Simulation summary

We ran SG4 on W8Hg (I4/mmm) (+1.2% uniaxial strain along [001]) and found that its mean atomic volume is 16 A^3/atom.

When Mg2Pd2Zn (Immm) is calculated with DFT-HSE06, the frequency of the lowest Γ-point optical mode (negative values denote imaginary frequencies) is 60.97 cm^-1.

We ran PET-MAD-S 1.6 (machine-learned potential) on Hf3Mo (Immm) and found that its mean atomic volume is 20 A^3/atom.

When Hf4S5Te3 (Pm) (+0.8% uniaxial strain along [100]) is calculated with HSE06+D3(BJ), the mean atomic volume is 24 A^3/atom.